Simulation summary

HSE06//r²SCAN+rVV10 run on initially clean rutile GeO2(110) with 3.7 adsorbed HBr molecules per nm², 1.07 nm² cell (remark: sensitive to the slab's thickness) finished: VBM of the upper half of the slab vs. vacuum = -7.58 eV, LUMO energy of the top half of the slab with respect to the vacuum level = -4.56 eV